* Ca5Sn2 [Cccm]: r2SCAN interband imaginary permittivity ε″ at 0.5 eV 8.0, interband imaginary permittivity ε″ at 0.75 eV 9.8, interband imaginary permittivity ε″ at 1 eV 12, interband imaginary permittivity ε″ at 1.25 eV 11, interband imaginary permittivity ε″ at 1.5 eV 12, interband imaginary permittivity ε″ at 2 eV 24
* Heusler LaAu2In [Fm-3m]: r2SCAN interband imaginary permittivity ε″ at 3 eV 8.2, interband imaginary permittivity ε″ at 5 eV 6.3
* ScHfZr2O [P4/mmm]: r2SCAN interband imaginary permittivity ε″ at 3 eV 11, interband imaginary permittivity ε″ at 5 eV 7.1
* CaPdAsO6 [P312]: r2SCAN interband imaginary permittivity ε″ at 0.5 eV 2.7, interband imaginary permittivity ε″ at 0.75 eV 11, interband imaginary permittivity ε″ at 1 eV 5.8, interband imaginary permittivity ε″ at 1.25 eV 2.6, interband imaginary permittivity ε″ at 1.5 eV 0.94, interband imaginary permittivity ε″ at 2 eV 0.53
* Ru2I3Br3 [Pm]: r²SCAN+rVV10 interband imaginary permittivity ε″ at 0.5 eV 3.2, interband imaginary permittivity ε″ at 0.75 eV 2.9, interband imaginary permittivity ε″ at 1 eV 1.1, interband imaginary permittivity ε″ at 1.25 eV 1.1, interband imaginary permittivity ε″ at 1.5 eV 3.8, interband imaginary permittivity ε″ at 2 eV 5.4
* Hf3Ir3GaGe2 [P-62m]: r2SCAN interband imaginary permittivity ε″ at 0.5 eV 9.2, interband imaginary permittivity ε″ at 0.75 eV 25, interband imaginary permittivity ε″ at 1 eV 16, interband imaginary permittivity ε″ at 1.25 eV 14, interband imaginary permittivity ε″ at 1.5 eV 19, interband imaginary permittivity ε″ at 2 eV 20
* YPd3AuB [P6/mmm]: r2SCAN interband imaginary permittivity ε″ at 0.5 eV 35, interband imaginary permittivity ε″ at 0.75 eV 44, interband imaginary permittivity ε″ at 1 eV 39, interband imaginary permittivity ε″ at 1.25 eV 31, interband imaginary permittivity ε″ at 1.5 eV 28, interband imaginary permittivity ε″ at 2 eV 15
* TaNb2In [Cmmm]: r2SCAN interband imaginary permittivity ε″ at 0.5 eV 53, interband imaginary permittivity ε″ at 0.75 eV 33, interband imaginary permittivity ε″ at 1 eV 32, interband imaginary permittivity ε″ at 1.25 eV 34, interband imaginary permittivity ε″ at 1.5 eV 28, interband imaginary permittivity ε″ at 2 eV 22
* Ba2YB18 [P4/mmm]: r2SCAN interband imaginary permittivity ε″ at 3 eV 5.4, interband imaginary permittivity ε″ at 5 eV 8.3
* RhPd5 [P4/mmm]: r2SCAN interband imaginary permittivity ε″ at 3 eV 10, interband imaginary permittivity ε″ at 5 eV 4.9
* LuSc2Pd4Si4 [Immm]: r2SCAN interband imaginary permittivity ε″ at 3 eV 15, interband imaginary permittivity ε″ at 5 eV 8.2
* Hf2IrGa [P21/m]: r2SCAN interband imaginary permittivity ε″ at 0.5 eV 55, interband imaginary permittivity ε″ at 0.75 eV 41, interband imaginary permittivity ε″ at 1 eV 34, interband imaginary permittivity ε″ at 1.25 eV 29, interband imaginary permittivity ε″ at 1.5 eV 22, interband imaginary permittivity ε″ at 2 eV 19
* MnCo4 [I4/m]: r2SCAN interband imaginary permittivity ε″ at 3 eV 15, interband imaginary permittivity ε″ at 5 eV 6.7
* Ca8Mg2Al [Imm2]: r2SCAN interband imaginary permittivity ε″ at 3 eV 3.2, interband imaginary permittivity ε″ at 5 eV 2.7
* Pd5AgAu4 [P4/mmm]: r2SCAN interband imaginary permittivity ε″ at 0.5 eV 22, interband imaginary permittivity ε″ at 0.75 eV 26, interband imaginary permittivity ε″ at 1 eV 24, interband imaginary permittivity ε″ at 1.25 eV 22, interband imaginary permittivity ε″ at 1.5 eV 19, interband imaginary permittivity ε″ at 2 eV 15
* Y3Ni2Al9 [Immm]: r2SCAN interband imaginary permittivity ε″ at 3 eV 18, interband imaginary permittivity ε″ at 5 eV 8.8
* Cu6ScO8Cl [Fm-3m]: r2SCAN interband imaginary permittivity ε″ at 3 eV 5.1, interband imaginary permittivity ε″ at 5 eV 1.4
* HfNb2Mn [Immm]: r2SCAN interband imaginary permittivity ε″ at 0.5 eV 88, interband imaginary permittivity ε″ at 0.75 eV 53, interband imaginary permittivity ε″ at 1 eV 33, interband imaginary permittivity ε″ at 1.25 eV 34, interband imaginary permittivity ε″ at 1.5 eV 30, interband imaginary permittivity ε″ at 2 eV 32
* Zr2NiAl3 [P6_3/mmc]: r2SCAN interband imaginary permittivity ε″ at 0.5 eV 51, interband imaginary permittivity ε″ at 0.75 eV 43, interband imaginary permittivity ε″ at 1 eV 32, interband imaginary permittivity ε″ at 1.25 eV 24, interband imaginary permittivity ε″ at 1.5 eV 21, interband imaginary permittivity ε″ at 2 eV 21
* Mn2Ni3As [R-3m]: r2SCAN interband imaginary permittivity ε″ at 3 eV 14, interband imaginary permittivity ε″ at 5 eV 6.8
* CaPd4In [F-43m]: r2SCAN interband imaginary permittivity ε″ at 0.5 eV 23, interband imaginary permittivity ε″ at 0.75 eV 69, interband imaginary permittivity ε″ at 1 eV 48, interband imaginary permittivity ε″ at 1.25 eV 39, interband imaginary permittivity ε″ at 1.5 eV 32, interband imaginary permittivity ε″ at 2 eV 19
* Ca3Ga2Ge3 [Cmcm]: r2SCAN interband imaginary permittivity ε″ at 3 eV 17, interband imaginary permittivity ε″ at 5 eV 7.2
* Ni9Ge4B2 [I-42m]: r2SCAN interband imaginary permittivity ε″ at 3 eV 10, interband imaginary permittivity ε″ at 5 eV 10
* Mg2Ni3In3 [P6_3/mcm]: r2SCAN interband imaginary permittivity ε″ at 0.5 eV 69, interband imaginary permittivity ε″ at 0.75 eV 44, interband imaginary permittivity ε″ at 1 eV 38, interband imaginary permittivity ε″ at 1.25 eV 41, interband imaginary permittivity ε″ at 1.5 eV 45, interband imaginary permittivity ε″ at 2 eV 20
* PdPtSi [Pnma]: r2SCAN interband imaginary permittivity ε″ at 3 eV 14, interband imaginary permittivity ε″ at 5 eV 7.8
* La2In3Bi3 [Pmmm]: r²SCAN+rVV10 interband imaginary permittivity ε″ at 3 eV 13, interband imaginary permittivity ε″ at 5 eV 6.7
* ZrPtSn [P6_3mc]: r2SCAN interband imaginary permittivity ε″ at 3 eV 19, interband imaginary permittivity ε″ at 5 eV 14
* Y2Cu2Ge3 [Cmcm]: r2SCAN interband imaginary permittivity ε″ at 3 eV 18, interband imaginary permittivity ε″ at 5 eV 9.2
* V4CuAlC2 [P-6m2]: r2SCAN interband imaginary permittivity ε″ at 0.5 eV 59, interband imaginary permittivity ε″ at 0.75 eV 70, interband imaginary permittivity ε″ at 1 eV 38, interband imaginary permittivity ε″ at 1.25 eV 32, interband imaginary permittivity ε″ at 1.5 eV 24, interband imaginary permittivity ε″ at 2 eV 16
* CaAg4Al8 [I4/mmm]: r2SCAN interband imaginary permittivity ε″ at 0.5 eV 81, interband imaginary permittivity ε″ at 0.75 eV 57, interband imaginary permittivity ε″ at 1 eV 45, interband imaginary permittivity ε″ at 1.25 eV 41, interband imaginary permittivity ε″ at 1.5 eV 44, interband imaginary permittivity ε″ at 2 eV 37
* LaCu2Ga [P63/mmc]: r2SCAN interband imaginary permittivity ε″ at 0.5 eV 69, interband imaginary permittivity ε″ at 0.75 eV 34, interband imaginary permittivity ε″ at 1 eV 25, interband imaginary permittivity ε″ at 1.25 eV 23, interband imaginary permittivity ε″ at 1.5 eV 23, interband imaginary permittivity ε″ at 2 eV 15
* Ta5VMo6 [Immm]: r2SCAN interband imaginary permittivity ε″ at 3 eV 19, interband imaginary permittivity ε″ at 5 eV 19